At the r2SCAN+rVV10 level, orthorhombic YMgPTe(101) [Pnma] shows an ionization energy of 4.19 eV. According to r2SCAN+U, orthorhombic CuCdFeSnO₅ [Pmn2₁] has a bulk modulus of 160 GPa. According to DFT (r2SCAN), orthorhombic Au₃Ga₄Al₂(010) [Immm] has a surface energy of 0.91 J m-2. At the r2SCAN+rVV10 level, AgAu(OH)2 [P-1] shows a net spin moment of 0.00 Bohr magnetons per atom. At the r2SCAN+U level, orthorhombic Cu₈GeSi₃O₁₆ [C222] shows a shear elastic modulus of 63 GPa and a Young's modulus of 160 GPa. At the DFT (r2SCAN) level, hexagonal YCoSi(202̄3) [P6₃/mmc] shows a surface energy of 1.45 J m-2. At the hybrid DFT (HSE06) level, tetragonal AgMn₂InTe₄ [I4̄2m] shows a calculated Eg^dir of 2.13 eV and a calculated band gap with SOC of 1.95 eV. According to DFT (r2SCAN), orthorhombic SrY₂ZnO₅ [Pnma] has a crystal density of 5.09 g cm⁻³, a ΔE vs. competing phases of 93 meV per atom and an atomization energy per atom of 5.95 eV per atom.